First-principles data

We ran DFT (PBEsol) on ordered TlBr0.8I0.2 (space group C2/m, No. 12) (remark: doubtful) and found that its me* is 0.29 m₀.
When Cd2Li4Si2SeS5Te2 (space group P1, No. 1) is calculated with DFT (PBEsol), the me* is 0.24 m₀.
When SiGeS2Se2 (space group P2_1, No. 4) is calculated with N12, the me* is 1.19 m₀.
We ran optPBE-vdW on In3GaAl3N7 (space group Cm) and found that its me* is 0.16 m₀.
When GeTiO4 (space group Pmmm, No. 47) is calculated with SCAN+rVV10, the me* is 0.64 m₀.
When Zn2MgSe3 (space group I-4m2, No. 119) is calculated with DFT (LDA), the me* is 0.11 m₀.
We ran r2SCAN+D4 on TlBaAs (space group P3m1, No. 156) and found that its me* is 0.33 m₀.
When a sheet of CaPS3 (space group R-3) (4 layers) is calculated with rVV10, the me* is 0.70 m₀.
We ran rMS-RPBEl on Ag3ScAsPO8 (space group Cm, No. 8) and found that its me* is 0.52 m₀.
We ran DFT (LDA) on Ga4In2Te5Se (space group Cm, No. 8) and found that its me* is 0.16 m₀.
We ran HISS on a two-dimensional crystal of Ga5InTe4S2 (space group Cm, No. 8) (1 layer) and found that its me* is 0.32 m₀.
When CaSrSeS3 (space group Aem2, No. 39) is calculated with DFT (PBEsol), the me* is 0.44 m₀.
When In2ZnSe2S2 (space group Cmm2, No. 35) is calculated with v2-sregTM, the me* is 0.18 m₀.
We ran DFT (r2SCAN) on NbK3O2SeS (space group Cm, No. 8) and found that its me* is 1.23 m₀.
We ran HISS on La4SnPbO10 (space group P2/m) and found that its me* is 0.50 m₀.
When Bi3AsSe3 (space group P2_1/m, No. 11) is calculated with r2SCAN+D4, the me* is 0.25 m₀.
When Ca4Bi2O (space group I4/mmm) is calculated with DFT (PBEsol), the me* is 0.20 m₀.
We ran PBEsol+D3(BJ) on ordered Ga0.2Al0.8N (space group I-4, No. 82) (remark: doubtful) and found that its me* is 0.37 m₀.
We ran rVV10 on a sheet of CrGe2F6 (space group P-1) (2 layers) and found that its me* is 4.07 m₀.
We ran v2-sregTM on PdP2S6 (space group C2) and found that its me* is 0.73 m₀.
When Ga3TeSeS (space group Cm, No. 8) is calculated with rVV10, the me* is 0.09 m₀.
We ran SCAN on Ge5Si (space group P2_1/m, No. 11) and found that its me* is 0.11 m₀.
We ran HSE06+D3 on a two-dimensional crystal of GaHgTeI (space group P3m1, No. 156) (2 layers) and found that its me* is 0.13 m₀.
We ran HSE06+D3(BJ) on a two-dimensional crystal of Sn4HfS9Se (space group Cm, No. 8) (1 layer) and found that its me* is 0.78 m₀.
We ran r2SCAN+D3(BJ) on ScNbO4 (scandium niobate) (space group C2/c, No. 15) and found that its me* is 1.57 m₀.
We ran DFT (LDA) on stibnite antimony sulfide and found that its me* is 0.47 m₀.
When Sn3ZrS7Se (space group Pm, No. 6) is calculated with GLLB-SC, the me* is 0.54 m₀.
We ran hybrid DFT (HSE06) on NaRaIrH6 (space group F-43m) and found that its me* is 0.69 m₀.
When a two-dimensional crystal of CdI2-type silicon disulfide (2 layers) is calculated with HSE06+D3, the me* is 0.26 m₀.
We ran HSE06+D3 on MgI2 (magnesium iodide) (space group R-3m, No. 166) and found that its me* is 0.56 m₀.
When PdKH (space group Cmcm, No. 63) is calculated with HISS+SOC, the me* is 0.51 m₀.
When MgGeO3 (magnesium metagermanate) (space group P2_1/m, No. 11) is calculated with PBEsol+D3(BJ), the me* is 0.37 m₀.